{"compound": "an SnS-type monolayer of GeS", "system": "at +2% strain along the armchair axis with the other axis held, in a form with no polar shift, on the polar form's lattice", "method": "HSE06 on r2SCAN+rVV10 geometries", "remark": "not checked against measurements", "E − E_polar [meV per 4-atom cell]": 942.16}
{"compound": "an SnS-type monolayer of GeSe", "system": "at +4% strain along the zigzag axis with the other axis held, in a form with no polar shift, on the polar form's lattice", "method": "r2SCAN+rVV10", "remark": "not checked against measurements", "E − E_polar [meV per 4-atom cell]": 533.62}